Computed values

r2SCAN+rVV10 predicts that trigonal Mn₂Ga₂S₅ (P3̄m1, trigonal) (remark: or more) has an effective hole mass mh* along the direction of largest mass of 50 m_0.
r2SCAN+rVV10 predicts that orthorhombic Ra₃SnS₄ (Cmc2₁, orthorhombic) has an effective hole mass mh* along the direction of largest mass of 1.87 m_0, a separation ΔE between the top valence band and the next lower band at the hole band edge of 0.54 eV, a minimum energy separation to the next conduction band for states near the CBM of 0.00 eV and a minimum VB1–VB2 splitting over states near the VBM of 0.37 eV.
r2SCAN+rVV10 gives trigonal AgHgScI₆ (P312, trigonal) an effective hole mass mh* along the direction of largest mass of 0.75 m_0, a separation ΔE between the top valence band and the next lower band at the hole band edge of 0.51 eV, a minimum energy separation to the next conduction band for states near the CBM of 1.29 eV, a minimum VB1–VB2 splitting over states near the VBM of 0.36 eV, a largest effective mass of either carrier type along any direction of 0.75 m_0 and a larger of the electron and hole density-of-states effective masses of 0.97 m_0.
r2SCAN+rVV10 gives rutile SnO2 (P42/mnm) an effective hole mass mh* along the direction of largest mass of 1.90 m_0, a separation ΔE between the top valence band and the next lower band at the hole band edge of 0.77 eV, a minimum energy separation to the next conduction band for states near the CBM of 4.88 eV and a minimum VB1–VB2 splitting over states near the VBM of 0.64 eV.
r2SCAN meta-GGA predicts that rhombohedral Ra₂BiNbO₆ (R3̄, rhombohedral) has an effective hole mass mh* along the direction of largest mass of 0.40 m_0, a separation ΔE between the top valence band and the next lower band at the hole band edge of 1.74 eV, a minimum energy separation to the next conduction band for states near the CBM of 0.10 eV and a minimum VB1–VB2 splitting over states near the VBM of 1.55 eV.
r2SCAN meta-GGA gives ilmenite TiSnO₃ an effective hole mass mh* along the direction of largest mass of 0.70 m_0, a valence-band DOS effective mass of 0.48 m_0, a separation ΔE between the top valence band and the next lower band at the hole band edge of 2.40 eV, a minimum VB1–VB2 splitting over states near the VBM of 2.28 eV and an average in-plane hole effective mass of 0.42 m_0.
r2SCAN+rVV10 predicts that rhombohedral silver bismuth sulfide (R3̄m, rhombohedral) has an effective hole mass mh* along the direction of largest mass of 0.36 m_0, a separation ΔE between the top valence band and the next lower band at the hole band edge of 0.70 eV, a minimum energy separation to the next conduction band for states near the CBM of 1.41 eV, a minimum VB1–VB2 splitting over states near the VBM of 0.62 eV and a largest effective mass of either carrier type along any direction of 2.63 m_0.
r2SCAN+rVV10 predicts that CuHgSeI (Pna21) has an effective hole mass mh* along the direction of largest mass of 2.53 m_0, a separation ΔE between the top valence band and the next lower band at the hole band edge of 0.12 eV, a minimum energy separation to the next conduction band for states near the CBM of 0.83 eV and a minimum VB1–VB2 splitting over states near the VBM of 0.04 eV.
r2SCAN+rVV10 predicts that rhombohedral SrHgO₂ (R3̄m, rhombohedral) has an effective hole mass mh* along the direction of largest mass of 2.72 m_0, a separation ΔE between the top valence band and the next lower band at the hole band edge of 0.00 eV, a minimum energy separation to the next conduction band for states near the CBM of 3.58 eV, a minimum VB1–VB2 splitting over states near the VBM of 0.00 eV, an energy of the lowest opposite-spin conduction state above the conduction band minimum of 0.00 eV and a depth of the highest opposite-spin valence state below the valence band maximum of 0.00 eV.
r2SCAN+rVV10 predicts that tetragonal Ba₂HgTeO₆ (I4/m, tetragonal) has an effective hole mass mh* along the direction of largest mass of 1.52 m_0, a separation ΔE between the top valence band and the next lower band at the hole band edge of 0.34 eV, a smallest direct gap between the first and second conduction bands near the band edge of 4.01 eV, a minimum VB1–VB2 splitting over states near the VBM of 0.16 eV, an energy of the lowest opposite-spin conduction state above the conduction band minimum of 0.00 eV and a depth of the highest opposite-spin valence state below the valence band maximum of 0.00 eV.
r2SCAN+rVV10 gives gamma-GaSe (R3m) an effective hole mass mh* along the direction of largest mass of 1.60 m_0, a separation ΔE between the top valence band and the next lower band at the hole band edge of 1.30 eV, a minimum energy separation to the next conduction band for states near the CBM of 0.56 eV, a minimum VB1–VB2 splitting over states near the VBM of 1.21 eV and an average in-plane hole effective mass of 1.60 m_0. When GaSe (phase not stated) is measured, the hole mass is 0.5 m_e (density-of-states, approximate value, p-type, Hall constant).
r2SCAN+rVV10 gives CsCl-type thallium chloride an effective hole mass mh* along the direction of largest mass of 0.46 m_0, a separation ΔE between the top valence band and the next lower band at the hole band edge of 1.33 eV, a minimum energy separation to the next conduction band for states near the CBM of 4.41 eV, a minimum VB1–VB2 splitting over states near the VBM of 1.23 eV, an averaged effective mass of the heavier carrier type (electron or hole) of 0.46 m_0 and a mean effective mass ratio max(me*, mh*)/min(me*, mh*) of 1.85. Measurements on it find a hole mass of 0.98 m_e (CsCl structure, along perpendicular, polaron mass, X point).